## wurtzite GaN, oxygen–vacancy complex (O_{N}–V_{Ga}), charge 0, spin 1, about Cs symmetry, nucleus: Ga with 4 N at 1.88 to 1.99 Å, 4.68 Å from the atom with the most spin
PBEsol on HSE06 geometries results
remark: the ground state is unsure; the isotropic part lacks core polarization
A_iso(⁶⁹Ga): -17.3 MHz
⁶⁹Ga anisotropic hyperfine parameter b (A∥ = a + 2b): 1.25 MHz